DFT results

## cubic silicon carbide (space group F-43m), He interstitial at the Si-core 90° Shockley partial dislocation, Burgers vector 1/6⟨112⟩, line along ⟨110⟩, glide plane (111), core structure: glide set, with the double-period reconstruction, one defect per 12.3 Å of line
r²SCAN results
nearest-neighbor distance of He in bulk, q = 0: 1.94 Å
net charge on the helium atom from Löwdin population analysis, for the bulk defect with total charge 0: 0.14 e
relaxation volume Ω_rel in the bulk for charge state 0: 3.9 Å^3